Calculated properties

| formula | theory | result |
|---|---|---|
| Σ3 (110) twist boundary in molybdenum with interstitial oxygen at position 1 | r2SCAN (our DFT code, on a learned potential's structure, grain ang: 14, mesh ang: 32, relaxed ang: 10) | E_seg per defect -1.53 eV |
| O-doped Ru (10-14) GB (interstitial site 1) | LDA (CP2K, on a learned potential's structure) | GB resistance-area product (RA) 0.591 fΩ m² |
| Ga for Ge in plane 3 (site 4, with 1 Ti, 1 Ge and 3 Si as neighbours) at a contact of amorphous Ti0.33(Si,Ge)0.67 on Si0.5Ge0.5, sample 4 | HSE06 with spin–orbit coupling | impurity segregation energy from the bulk -0.78 eV; Φ_Bn shift 0.470 eV |
| As_Ge on the film side of the a-Ti0.33(Si,Ge)0.67/Si0.5Ge0.5 contact (sample 4, site 5, neighbors: 3 Ti + 2 Ge + 1 Si) | a tunnelling model on HSE06 with spin–orbit coupling | log₁₀ of the contact resistance-area product in Ω·cm² -9.03 |
| Cu Σ5(100) twist GB + C_i (site 2) | r²SCAN | volume expansion per unit boundary area 0.504 Å; GB resistance-area product (RA) 0.566 fΩ m² |
| oxygen on a monolayer of Rh on Ru on Rh(111) | r2SCAN (our DFT code, free layers: 2, layers: 4) | adsorption energy ΔE_O at θ = 1/4 ML -1.90 eV; energy of adsorption of additional oxygen from 1/4 up to 1/2 monolayer coverage -1.36 eV |
| O/Pd(1 ML)/Ru(0001) (30 L O2 dosed at 400 K) | the mean of r2SCAN and BEEF-vdW | differential adsorption energy of atomic oxygen at the coverage reached -0.77 eV; average E_ads of O -0.76 eV |
| Sb-on-Si defect in atomic layer 4 (site 1, next to 4 Si atoms) of the Si/amorphous Ti0.50Si0.50 junction, sample 17 | HSE06 with spin–orbit coupling | impurity segregation energy from the bulk -0.39 eV; Φ_Bn shift -0.688 eV |
| C for Ge in plane 2 (site 3, with 1 Ge and 3 Si as neighbours) at a contact of amorphous Ti0.33(Si,Ge)0.67 on Si0.5Ge0.5, sample 1 | r²SCAN | volume change on adding the dopant -17.4 Å^3; residual energy E_res after removing the dopant 0.00079 eV; size of the volume change retained after the dopant is taken out 0.17 Å^3 |
| O2 on Rh(111) at -2% strain, with oxygen at 1/4 ML | HSE06 (VASP, layers: 4) | O2 dissociation barrier 0.00 eV; O2 dissociative chemisorption energy -2.45 eV; work function prior to adsorption of O2 6.03 eV |
| Σ11(332) grain boundary in Mo with substitutional O at the loose site and substitutional S at the tight site | r2SCAN (VASP, on a learned potential's structure, cutoff ev: 450, mesh ang: 32, semicore: True) | E_seg per defect -1.66 eV |
| -3%-strained palladium (111) surface with adsorbed O atoms | r2SCAN (our DFT code) | adsorption energy ΔE_O at θ = 1/4 ML -1.19 eV; energy of adsorption of additional oxygen from 1/4 up to 1/2 monolayer coverage -0.48 eV |
| P hopping along Si³⁺-NH(for O)-Si⁴⁺ at a rough Si(001)/SiO2 interface (across 24: Si-O-Si 152°) | r2SCAN (CP2K, on a learned potential's structure) | activation barrier E_a for the diffusion jump 1.13 eV |
| Σ3(111) grain boundary in Cu with substitutional O at the tight site (7-fold supercell) | r2SCAN (our DFT code, on a learned potential's structure, coarse mesh) | E_seg per defect 0.0900 eV; grain boundary energy (GBE) 0.0400 J m⁻² |
| O* on -2%-strained Ru_ML/Os/Ru(0001) | the mean of r2SCAN and BEEF-vdW | adsorption energy ΔE_O at θ = 1/4 ML -2.66 eV; ΔΦ at 1/4 ML 0.26 eV; surface–subsurface layer swap energy with adsorbed O 0.16 eV/atom |
| C migration along O-Si⁴⁺-O in a-SiO2 under +0.2% strain (model A, around site 100, Si-O-Si angles 144° and 140°) | HSE06 (VASP, on relaxed structures, arrangements: 3, force limit: 0.015, test path: True) | activation barrier E_a for the diffusion jump 2.13 eV |
| oxygen on a monolayer of Pd on Pd on Pt(111) | RPA (VASP) | adsorption energy ΔE_O at θ = 1/4 ML -1.19 eV |
| +9%-strained copper (111) surface with adsorbed O atoms | RPA (VASP) | adsorption energy ΔE_O at θ = 1/4 ML -1.82 eV; energy of adsorption of additional oxygen from 1/4 up to 1/2 monolayer coverage -0.83 eV |
| single phosphorus diffusion step along Si⁰–Si³⁺–O in (110) Si–SiO2 interface structure C (entry 40 with Si–Si = 2.34 Å and Si–O–Si = 140°) | HSE06 (CP2K, on relaxed structures, auxiliary basis: admm-tz2p, force limit: 0.025) | activation barrier E_a for the diffusion jump 1.53 eV |
| O on Os(0001) exposed to 100 L O2 at 300 K | kinetic Monte Carlo on r2SCAN (VASP) | O coverage 0.59 ML |
| insertion of SiH(NH2) into the H3C–SiH3 bond | CCSD(T) at the basis limit | E(TS) − E(separated reactants) for insertion 109.31 kJ mol⁻¹; energy of reaction -147.56 kJ mol⁻¹; singlet-triplet energy gap ΔE_ST of the attacker 175.75 kJ mol⁻¹ |
| B_Ge on the film side of the a-Ti0.50(Si,Ge)0.50/Si0.5Ge0.5 contact (sample 13, site 3, neighbors: 5 Ti + 1 Ge + 1 Si) | a tunnelling model on HSE06 with spin–orbit coupling | log₁₀ of the contact resistance-area product in Ω·cm² -8.60 |
| O2 on pristine Ti(0001) | BEEF-vdW (VASP, free layers: 3, layers: 6) | O2 dissociation barrier 0.00 eV; O2 dissociative chemisorption energy -11.53 eV; work function prior to adsorption of O2 4.52 eV |
| B hopping along Si⁰-Ge(for Si²⁺)-O at a Si(001)/SiO2 interface, model A (entry 32: Si-Si 2.36 Å, Si-O-Si 142°) at -5.0% strain | HSE06 (VASP, on relaxed structures, arrangements: 3, hybrid on mesh: True, spin orbit: False) | final-state energy relative to the initial state of the hop -0.730 eV |